Calculated properties

Within TASK, near-interface N_O in an a-HfO<sub>2</sub>/a-In<sub>3</sub>GaZn<sub>2</sub>O<sub>8</sub> stack (0.5 Å into the amorphous In3GaZn2O8 from interface 1) (remark: one site in one model; one charge is only metastable; the glass itself may hold the carrier; the same calculation in HSE06 missed its lab check) is found to have an E(+1/0) − E<sub>V</sub>, with E<sub>V</sub> of amorphous In<sub>3</sub>GaZn<sub>2</sub>O<sub>8</sub> of -0.02 eV.